Computed values

crystal	symmetry	method	remark	mixing enthalpy with respect to Cmc21 CsHO and Cmc21 KHO [meV/atom]
Cs<sub>3</sub>KH<sub>4</sub>O<sub>4</sub>	No. 1	HSE06 hybrid DFT	doubtful: it includes the strain energy of another functional's geometry	13.44
CsKH<sub>2</sub>O<sub>2</sub>	No. 1	SevenNet-0 (machine-learned potential)	doubtful: the cell and its end members may not have kept one structure	27.26